Within r²SCAN+rVV10, initially clean Mo(110) after adsorption of 21.5 H atoms per nm² (lateral cell area of 0.84 nm²) is found to have a mean Bader charge of added H bonded to 2 Mo of -0.36 e and an average H–Mo bond length of added H bonded to 2 Mo of 1.873 Å.